Computed values

Sb replacing W (site 1 of 2) in niobium tungsten selenide (NbW$_{3}$Se$_{8}$) (Imm2) (1 out of 6) was studied in r2SCAN+rVV10, where its average DOS within approximately ±0.4 eV of the Fermi level equals 0.207 states/eV per atom.
Within DFT-PBEsol, Au$_{4}$Sn intermetallic (I4/m) is found to have a V/N of 18.1 Å3/atom.
scandium tantalum niobium carbide (Sc$_{3}$Ta$_{2}$NbC$_{6}$) (C2/m) was studied in DFT-HSE06, where its average DOS within approximately ±0.4 eV of the Fermi level equals 0.107 states/eV per atom.
Within OFR2, the (100) surface of gallium aluminum oxide (Ga$_{2}$Al$_{3}$O$_{8}$) (C2/m) (thickness t = 9.0 Å) (remark: doubtful: it includes the strain energy of another functional's geometry) is found to have an E$_{surf}$ of 1.14 J/m^2.